Computed values

Within PET-OMat-S (machine-learned potential), ScAuAl in P63mc is found to have an E_form of -0.75 eV per atom.